Sr₂In [Pnma, #62] was studied in r²SCAN (remark: metallic, and in good metals electrons carry most of the heat), where its bulk over shear modulus equals 1.92, its longitudinal sound speed equals 3.04 km/s, its transverse sound speed equals 1.68 km/s, its mean sound speed equals 1.88 km/s, its Debye temperature equals 164 K and its minimum lattice thermal conductivity equals 0.31 W/(m K).